First-principles data

- Ti2Ru3RhAl2 (P4/mmm): SCAN electronic density of states near the Fermi level (within about 0.2 eV) 0.297 states/eV per atom